Calculated properties

BaZn2F6 (space group P-31m) | r²SCAN | electron DOS effective mass: 0.53 m_e | electron effective density of states (Nc) at 300 K: 9.7e+18 per cm³ | energy of the next conduction band above the lowest one: 2.73 eV | mh*: 12 m_e | valence-band density-of-states effective mass: 16 m_e | effective density of states in the valence band at 300 K: 1.6e+21 per cm³
KCO2N6 (space group P-1) | r²SCAN | electron DOS effective mass: 3.7 m_e | electron effective density of states (Nc) at 300 K: 1.8e+20 per cm³ | energy of the next conduction band above the lowest one: 0.73 eV | mh*: 3.4 m_e | valence-band density-of-states effective mass: 5.6 m_e | effective density of states in the valence band at 300 K: 3.3e+20 per cm³
Eu2SiS4 (space group P21) | r²SCAN | electron DOS effective mass: 0.50 m_e | electron effective density of states (Nc) at 300 K: 9e+18 per cm³ | energy separation to the next conduction band of the same spin: 0.68 eV | energy separation to the opposite-spin conduction band minimum: 0.48 eV | valence-band density-of-states effective mass: 26 m_e | effective density of states in the valence band at 300 K: 3.3e+21 per cm³
orthorhombic Sb2Se3 | r²SCAN+rVV10 | electron DOS effective mass: 0.21 m_e | electron effective density of states (Nc) at 300 K: 2.4e+18 per cm³ | energy of the next conduction band above the lowest one: 0.47 eV | mh*: 1.2 m_e | valence-band density-of-states effective mass: 2.0 m_e | effective density of states in the valence band at 300 K: 7.1e+19 per cm³
NaMnI3 (space group P21/m) | r²SCAN+U+rVV10 | electron DOS effective mass: 3.6 m_e | electron effective density of states (Nc) at 300 K: 1.7e+20 per cm³ | energy separation to the next conduction band of the same spin: 0.17 eV | mh*: 4.2 m_e | valence-band density-of-states effective mass: 8.8 m_e | effective density of states in the valence band at 300 K: 6.5e+20 per cm³
Rb3YCl6 (space group C2/c) | r²SCAN+rVV10 | electron DOS effective mass: 2.5 m_e | electron effective density of states (Nc) at 300 K: 9.6e+19 per cm³ | energy of the next conduction band above the lowest one: 0.00 eV | mh*: 7.4 m_e | valence-band density-of-states effective mass: 5.8 m_e | effective density of states in the valence band at 300 K: 3.5e+20 per cm³
RbHgBrCl2 (space group Cmcm) | r²SCAN+rVV10 | electron DOS effective mass: 0.49 m_e | electron effective density of states (Nc) at 300 K: 8.5e+18 per cm³ | energy of the next conduction band above the lowest one: 1.49 eV | mh*: 1.3 m_e | valence-band density-of-states effective mass: 1.8 m_e | effective density of states in the valence band at 300 K: 5.9e+19 per cm³
NiSeO2 (space group P1) | r²SCAN+U | electron DOS effective mass: 7.5 m_e | electron effective density of states (Nc) at 300 K: 5.2e+20 per cm³ | energy separation to the next conduction band of the same spin: 0.21 eV | mh*: 5.7 m_e | valence-band density-of-states effective mass: 10 m_e | effective density of states in the valence band at 300 K: 8.2e+20 per cm³
Fr3UF7 (space group Cm) | r²SCAN+U | electron DOS effective mass: 22 m_e | electron effective density of states (Nc) at 300 K: 2.6e+21 per cm³ | energy separation to the next conduction band of the same spin: 0.14 eV | energy separation to the opposite-spin conduction band minimum: 0.69 eV | valence-band density-of-states effective mass: 24 m_e | effective density of states in the valence band at 300 K: 3e+21 per cm³
RbZnNpTe3 (space group Cmcm) | r²SCAN+rVV10 | electron DOS effective mass: 0.50 m_e | electron effective density of states (Nc) at 300 K: 8.9e+18 per cm³ | energy separation to the next conduction band of the same spin: 0.20 eV | energy separation to the opposite-spin conduction band minimum: 0.27 eV | mh*: 0.58 m_e | valence-band density-of-states effective mass: 1.1 m_e
Pb2GeS4 (space group P21/c) | r²SCAN+rVV10 | electron DOS effective mass: 1.7 m_e | electron effective density of states (Nc) at 300 K: 5.4e+19 per cm³ | energy of the next conduction band above the lowest one: 0.00 eV | mh*: 0.99 m_e | valence-band density-of-states effective mass: 1.1 m_e | effective density of states in the valence band at 300 K: 2.9e+19 per cm³
MgSn(CO3)2 (space group R-3) | r²SCAN | electron DOS effective mass: 4.2 m_e | electron effective density of states (Nc) at 300 K: 2.2e+20 per cm³ | energy of the next conduction band above the lowest one: 0.74 eV | mh*: 3.1 m_e | valence-band density-of-states effective mass: 9.1 m_e | effective density of states in the valence band at 300 K: 6.8e+20 per cm³
Ca4GeSe5 (space group I4) | r²SCAN+rVV10 | electron DOS effective mass: 1.0 m_e | electron effective density of states (Nc) at 300 K: 2.6e+19 per cm³ | energy of the next conduction band above the lowest one: 0.46 eV | mh*: 0.82 m_e | valence-band density-of-states effective mass: 2.6 m_e | effective density of states in the valence band at 300 K: 1e+20 per cm³
SrNi2Fe(PO4)3 (space group Imma) | r²SCAN+U | electron DOS effective mass: 20 m_e | electron effective density of states (Nc) at 300 K: 2.2e+21 per cm³ | energy separation to the next conduction band of the same spin: 0.00 eV | mh*: 6.9 m_e | valence-band density-of-states effective mass: 5.3 m_e | effective density of states in the valence band at 300 K: 3.1e+20 per cm³
CuSnSbSe3 (space group P21/m) | r²SCAN+rVV10 | electron DOS effective mass: 0.95 m_e | electron effective density of states (Nc) at 300 K: 2.3e+19 per cm³ | energy of the next conduction band above the lowest one: 0.00 eV | mh*: 0.31 m_e | valence-band density-of-states effective mass: 1.2 m_e | effective density of states in the valence band at 300 K: 3.2e+19 per cm³
RbAuCl4 (space group C2/c) | r²SCAN+rVV10 | electron DOS effective mass: 13 m_e | electron effective density of states (Nc) at 300 K: 1.1e+21 per cm³ | energy of the next conduction band above the lowest one: 0.00 eV | mh*: 4.7 m_e | valence-band density-of-states effective mass: 11 m_e | effective density of states in the valence band at 300 K: 8.9e+20 per cm³